First-principles data

amorphous InGaZnO4 of low density (5.53 g/cm³), O atom (bonded to 3 In and 1 Zn; 3.81 Å from the defect) at interstitial H (charge +1; as a hydroxyl; nearest metals Zn at 2.4 Å, In at 2.6 Å, In at 2.7 Å, Ga at 2.9 Å and In at 3.4 Å)
functional: DFT (r2SCAN)
remark: not checked against measurements; a learned potential made the glass; includes a lasting rearrangement of the glass; without the cell's charged background, about 0.2 eV higher per unit of positive charge; with the core hole its sign may differ
initial-state O 1s binding energy relative to the average for oxygen in the defect-free film: 0.41 eV
initial-state ΔBE(O 1s) vs. the same atom without the defect: 0.17 eV